Calculated properties

BaCuSn2 (space group Cmcm), (131) surface by r2SCAN+rVV10 -> E_vac − EF 3.44 eV
Zn2Ti4O (space group Fd-3m), (100) face by DFT (r2SCAN) -> E_vac − EF 3.96 eV
TaAs (space group I41md), (110) face by DFT (r2SCAN) -> E_vac − EF 4.13 eV
Cd2PdLa (space group Cmcm), (112) face by r2SCAN+rVV10 -> E_vac − EF 3.68 eV
FeMn3S6 (space group R-3), (0001) face by DFT (r2SCAN) -> E_vac − EF 4.78 eV
In4SbSe3 (space group I4/mmm), (100) face by r2SCAN+rVV10 -> E_vac − EF 4.32 eV
Mn2CaGe2 (space group I4/mmm), (103) face by DFT (r2SCAN) -> E_vac − EF 4.01 eV
Ga4Mg7Sr3 (space group Immm), (013) face by DFT (r2SCAN) -> E_vac − EF 2.86 eV